Simulation summary

Y2Co3Ru in No. 166 / r2SCAN / stiffness coefficient c11: 170 GPa / stiffness coefficient c12: 103 GPa / stiffness coefficient c13: 100 GPa / stiffness coefficient c33: 201 GPa / stiffness coefficient c44: 15.2 GPa / stiffness coefficient c14: 23.3 GPa
Cs3Li2UCl9 in P-3m1 / r2SCAN+U shifted to the HSE06 gap / direct-transition absorption onset at α = 1 × 10⁴ cm⁻¹: 4.44 eV / calculated blueshift of the absorption onset from the bandgap: 1.22 eV / direct-transition absorption onset at α = 10 × 10⁴ cm⁻¹: 5.62 eV / absorption coefficient at 589 nm from direct transitions: 0.00 per μm / maximum theoretical PV efficiency for a 0.5-micrometer-thick absorber (direct absorption only): 0.2 %
AgSn2Sb in R-3m / r2SCAN+rVV10 / spectral extent of optical hyperbolicity: 0.00 eV / average imaginary part of the interband relative permittivity (800–2500 nm): 66
Co3Ga2Ge in No. 65 / r2SCAN / shear modulus μ: 79.0 GPa / Young's modulus E: 208 GPa / Poisson ratio: 0.31 / density: 9.20 g/cc / bulk modulus: 186 GPa / universal anisotropy: 0.21